DFT results

N adsorbed on clean Ag(111), coverage 13.9 nm⁻² (A = 0.86 nm² per surface cell) was studied in RPBE//r²SCAN+rVV10 (remark: a rebuilt layer, which a real surface needn't reach; r2SCAN+rVV10 missed its lab check on level shifts; the slab may be too thin), where its vacuum level relative to the Fermi level equals 5.66 eV and its ΔΦ relative to the unmodified surface equals 1.40 eV.